DFT results

Task: estimate the DFT (r2SCAN) result for the (10-11) surface of Sc2Cu17 [P63/mmc].
Answer: γ_surf 1.61 J m⁻²